Calculated properties

formula, case, functional, remark, result
the reaction MoCl4(g) + 2 H2O(g) → Mo(s) + O2(g) + 4 HCl(g), -, ωB97M(2) with measured sublimation enthalpies, the same calculation in ωB97M-V missed its lab check, reaction enthalpy at 298 K 4.56 eV
amorphous In-Zn oxide (In:Zn = 1:5), "Zn atom (neighbours O at 1.92, 1.99 and 2.06 Å; nearest metal Zn at 2.99 Å; 1.9 Å from the defect) at an O vacancy (charge +1; the missing O was bonded to 4 Zn; nearest metals Zn at 1.8 Å, Zn at 1.9 Å, Zn at 2.0 Å, Zn at 2.5 Å and Zn at 3.2 Å)", r²SCAN, a learned potential made the glass; this form is never the stable one in HSE06, local s spin magnetization inside the PAW sphere 0.026 electrons; np↑ − np↓ within the atomic PAW sphere 0.034 electrons; on-site d spin population (PAW sphere) 0.010 electrons
gaseous Bi(NMe2)3⁺, "doublet, cation of: tris(dimethylamido)bismuth", ωB97X-D3(BJ), -, shortest center-to-ligand Bi-N distance 2.047 angstrom; longest center-to-ligand Bi–N distance 2.358 angstrom; minimum bond angle θ(N–Bi–N) 86 deg; maximum bond angle θ(N-Bi-N) 95 deg
amorphous SiBCN containing 8 atomic percent hydrogen (modeled as Si28B24N54C8H10), one H2O molecule, transition-state theory on rev-vdW-DF2 on r2SCAN+rVV10 geometries, "not checked against measurements; the glass is a bond-switching model; for the intact gas, which may also react with the glass; may be too low, as a cell with no path isn't counted; uncertain by an order of magnitude or more; a real film may be far more permeable; in some cells what the saddle joins is unconfirmed, or the barrier is only a lower bound for its path, or a lower path may be missing, or the gas only turns or shifts at the saddle", "log10 permeability in mol/(m s Pa) at 200 °C (dilute-gas limit, median of 4 cells) -20.7; log10 permeability in mol/(m s Pa) at 400 °C (dilute-gas limit, median of 4 cells) -19.2"
diamond (C), "substitutional aluminum paired with substitutional boron (Al_C–B_C), ground-state configuration in each charge state", HSE06, -, "relaxation volume in charge state 0 10.6 Å3; biaxial strain coefficient of the formation energy, (001) plane, tensile strain positive, charge state q = 0 -549 meV/%; strain derivative of the defect formation energy for uniaxial stress along [110] (tensile strain positive), charge state 0, minimum over defect orientations -335 meV/%; dE_f/dε for uniaxial stress ∥ [110] (ε > 0 in tension, q = 0, max. over orientations) -208 meV/%"
surface reaction BOC(CH3)(CHC(CH3)(O))(ads) → acac(ads) + B(ads) on Co(0001), acac: acetylacetonate, harmonic transition-state theory on r2SCAN+rVV10//rev-vdW-DF2, "the same calculation in rev-vdW-DF2 missed its lab check on barriers; only an estimate, as no saddle converged", "decadic logarithm of the forward rate coefficient in s⁻¹ at 200 °C -8.6; decadic logarithm of the forward rate coefficient in s⁻¹ at 300 °C -4.9; decadic logarithm of the forward rate coefficient in s⁻¹ at 400 °C -2.3; 300 °C reverse rate constant per site at unit coverages, log10(k/s⁻¹) 2.4"
bare W(110), "HfCl4 adsorbed on a full inhibitor layer of butanoic acid (bound by nPrCOOH → C4H7O* + O* + ½ H2; 4.0 per nm²), 1.48 nm² cell, gas at 10 Pa", transition-state theory on optB88-vdW//r2SCAN+rVV10, not checked against measurements; with estimated vibrations, "log10(θ) at adsorption-desorption equilibrium for the intact molecule, 250 °C, reactions ignored -3.7"
SiMe3(NMe2) adsorbed on bare β-Si3N4(0001), "coverage 0.67 × 10¹⁴ cm⁻², molecular state", RPA@PBEsol//r2SCAN+rVV10, "not checked against measurements; the surface is metastable, as it has a lower form; at best metastable, as a reacted form is lower in r2SCAN+rVV10", adsorption energy (negative if bound) -2.22 eV